Calculated properties

Q: What does r²SCAN give for Ge2O3F2 (C2/c, #15)?
A: The static dielectric constant ε0 in the Fröhlich polaron model is 13.1.